Computed values

r2SCAN predicts that PtCdSn [R$\bar{3}$m, no. 166] has a formation energy of -0.5 eV/atom. r2SCAN predicts that TiMnSn [P6$_{3}$/mmc, no. 194] has a formation energy of -0.3 eV/atom.